Computed values

Crystal	Space group	System	Method	Calculated band gap E_g [eV]
Sc5Al2N7	R-3m	+1% biaxial strain in the (0001) plane	r2SCAN+rVV10	0.64
CdO2Sr	R-3m	-	hybrid DFT (HSE06)	3.12